Ti3TeO8 (P2/c)
functional: HSE06 hybrid DFT
theoretical bandgap energy: 3.3 eV

(OF2)(PF5) (Amm2)
functional: HSE06 hybrid DFT
theoretical bandgap energy: 6.3 eV

ordered NiHg0.5Cd0.5 (#43)
functional: r2SCAN meta-GGA
theoretical bandgap energy: 0.0 eV

CuScO3 (Pnma)
functional: r2SCAN+U
theoretical bandgap energy: 1.3 eV

HgZn2SbI3 (#25)
functional: HSE06 hybrid DFT
theoretical bandgap energy: 1.3 eV

TlCu3In6SiTe13 (#1)
functional: an optimally tuned hybrid with spin-orbit coupling
theoretical bandgap energy: 1.4 eV

BaPtO3 (#185)
functional: HSE06 hybrid DFT
theoretical bandgap energy: 3.7 eV

SrLa2Nb2WO12 (I41/a)
functional: HSE06 hybrid DFT
theoretical bandgap energy: 5.5 eV